formula & symmetry & system & method & remark & result \\
\hline
copper & Fm$\bar{3}$m & [1$\bar{1}$0] step on the (110) surface, unreconstructed, one layer high & RPBE on rescaled PBEsol geometries & the same calculation in r2SCAN+rVV10 missed its lab check; not converged with the slab's thickness or the k-mesh & step formation energy β per unit length extrapolated to infinite terrace width from 5.4–16.1 Å wide terraces -2.1 meV/Å \\
iridium & Fm$\bar{3}$m & [011] step on the (100) surface, unreconstructed, one layer high & RPBE on rescaled PBEsol geometries & the same calculation in r2SCAN+rVV10 missed its lab check; not converged with the slab's thickness or the k-mesh & step formation energy β per unit length extrapolated to infinite terrace width from 4.1–14.9 Å wide terraces 47.9 meV/Å \\